Q: What does B2GP-PLYP-D3(BJ)//ωB97X-D3(BJ) give for the gas-phase ionizing electron–CF3CF2CH3 collision yielding H + CF3CF2CH2⁺ + 2e with the ion in a rearranged structure (parent molecule: 1,1,1,2,2-pentafluoropropane) (remark: this method's mean absolute error is over its lab check's limit)?
A: The thermochemical threshold energy at 0 K is 12.53 eV.